| crystal | space group | system | method | remark | result |
|---|---|---|---|---|---|
| monoclinic O<sub>9</sub>Pb<sub>3</sub>SnTi<sub>2</sub> | Cm, No. 8 | - | HSE06 | - | calculated smallest direct gap 3.948 eV |
| CdCl<sub>6</sub>Ti | - | two-dimensional structure | PBEsol | - | lattice constant a 6.390 Å; mean distance to the nearest neighbour 2.378 Å; height between the outermost atoms 2.776 Å; shortest distance from Cd to its first shell of neighbours 2.602 Å; longest distance from Cd to its first shell of neighbours 2.602 Å |
| tetragonal AlLa<sub>2</sub>O<sub>6</sub>Sc | P4/mmm, No. 123 | - | PBEsol | - | volume 11.9 Å³/atom |
| orthorhombic ordered NiGe<sub>0.25</sub>Si<sub>0.75</sub> | Amm2, No. 38 | ε<sub>biax</sub> = +0.75% in the (001) plane | r²SCAN | - | density of states within about 0.2 eV of the Fermi level 0.276 states/eV per atom; energy relative to the unstrained cell 1.169 meV/atom; mean in-plane stress, positive in tension 2.172 GPa |
| tetragonal SSe<sub>2</sub>TeZn<sub>4</sub> | I-4, No. 82 | +1.5% [100] uniaxial strain | HSE06@PBE | - | calculated smallest direct gap 2.026 eV |
| rhombohedral Ca<sub>3</sub>CrO<sub>6</sub>Y | R-3c, No. 167 | - | PBE+U | - | largest spin moment on one atom 2.870 μB |
| orthorhombic As<sub>4</sub>Ca<sub>3</sub>In<sub>2</sub> | Pnnm, No. 58 | ε<sub>biax</sub> = +1.5% in the (010) plane | HSEsol | - | calculated smallest direct gap 0.719 eV |
| tetragonal KLaO<sub>6</sub>Zr<sub>2</sub> | I-42m, No. 121 | ε<sub>biax</sub> = -0.8% in the (001) plane | PET-MAD-S 1.6 (machine-learned potential) | - | energy relative to the unstrained cell 1.585 meV/atom; mean in-plane stress, positive in tension -2.317 GPa |
| cubic CdMgNi<sub>4</sub>O<sub>8</sub> | F-43m, No. 216 | - | LDA | - | density 5.939 g/cm³; mean distance to the nearest neighbour 1.937 Å; lattice constant a 8.236 Å; mean distance from the Mg site to its 4 nearest neighbours 1.984 Å |
| trigonal Cd<sub>6</sub>S<sub>5</sub>Te | P3m1, No. 156 | - | PBEsol | - | density 5.079 g/cm³; mean distance to the nearest neighbour 2.545 Å; lattice constant a 4.194 Å; lattice constant c 20.65 Å; mean distance from the Cd site to its 4 nearest neighbours 2.577 Å |
| MgCdZn2S4 | P3m1 | +1.5% biaxial strain in the (0001) plane | HSE06+D3(BJ) | - | calculated band gap 2.79 eV |
| tetragonal O<sub>8</sub>Ti<sub>3</sub>V | P-4m2, No. 115 | at a pressure of 5 GPa | PET-OMat-S (machine-learned potential) | - | volume 11.3 Å³/atom |
| rhombohedral AgBr<sub>2</sub>Cu | R3m, No. 160 | +2.25% [0001] uniaxial strain | revPBE | - | volume 29.1 Å³/atom |
| LaIrP | I41md | -2.25% biaxial strain in the (110) plane, other dimensions held | PBEsol | without LO-TO splitting | highest zone-center phonon frequency 380 cm-1 |
| monoclinic Cl<sub>2</sub>CoP<sub>2</sub>Ti<sub>2</sub> | Cm, No. 8 | - | PET-OMat-S (machine-learned potential) | without LO-TO splitting | highest zone-center phonon frequency 385 cm-1 |
| monoclinic CoMg<sub>6</sub>Ni<sub>2</sub> | P2, No. 3 | - | PBE | - | density of states within about 0.4 eV of the Fermi level 0.638 states/eV per atom; spin polarisation near the Fermi level -27.06 %; largest spin moment on one atom 0.988 μB |